the study of doping limits (r2SCAN+rVV10, against HSE06's band edges) run on Al3Se2S in C2/m finished: n-type doping limit below the conduction-band bottom = -0.75 eV
r²SCAN run on InTi8Sn7F48 in P4/mmm finished: volume = 19.3 Å³ per atom
r²SCAN run on ScNi3 in R-3m, (10-11) face finished: work function = 3.50 eV
r2SCAN+U run on NaLi3MoO5 in P-1, (21-1) surface finished: surface energy = 0.66 J/m²
r²SCAN run on YPt2B2C (yttrium platinum borocarbide) in I4/mmm finished: volume = 12.8 Å³ per atom
r²SCAN run on W3B2C2 in P63/mmc finished: density = 14.08 g/cm³, energy above competing phases = 92 meV/atom, cohesive energy = 7.53 eV/atom, states at Fermi level = 0.22 per eV per atom
HSE run on HgCdS2 in P3m1 finished: calculated band gap = 1.18 eV
r²SCAN run on Tl4Ca8FeTiTa10O39 in P1 finished: calculated band gap = 1.43 eV
r2SCAN+rVV10 run on MgTe in F-43m finished: density = 3.78 g/cm³, energy above competing phases = -492 meV/atom, cohesive energy = 3.19 eV/atom [measured: MgTe (phase not stated): cohesive energy = 132 kcal/mol (four-coordinate structure); MgTe (wurtzite, P63mc): density = 3.85 g/cm³]
r2SCAN+rVV10 run on Heusler Fe2TiSi finished: shear modulus = 175 GPa, Young's modulus = 427 GPa
r²SCAN run on V2Pt in Cmcm finished: mean surface energy of the equilibrium shape = 2.27 J/m², flatness of the equilibrium shape = 1.11, elongation of the equilibrium shape = 1.08, formation energy of a 5 nm particle = -0.171 eV per atom
r2SCAN+rVV10 run on Al23VTe14S22 in P1 (remark: the magnetic order is undecided) finished: net magnetic moment = 0.03 μB per atom
DFT-LDA run on Zr26N27 in Fm-3m finished: formation energy = -2.12 eV per atom
r²SCAN run on Ca2AuC8 in C2/m finished: shear modulus = 67 GPa, Young's modulus = 164 GPa
r2SCAN+rVV10 run on Mg4N2S in Pnma finished: volume = 13.0 Å³ per atom
GGA-PBEsol run on Sm3IrIn5 in P-62m, neutral vacancy on the indium sublattice (V(In)) (remark: 4f moments left out) finished: change of the net moment by a vacancy = 0.00 μB